DFT results

Sc6IrO12 (21-31) surface in R-3, rhombohedral / r2SCAN / E_surf 1.20 J/m2
CsLaTe4 (111) surface in P4/nbm, tetragonal / r2SCAN+rVV10 / E_surf 0.44 J/m2
MnAs2 (100) surface in Pa-3, cubic / r2SCAN / E_surf 0.72 J/m2
Sr19SiO20 (101) surface in P21, monoclinic / r2SCAN / E_surf 0.82 J/m2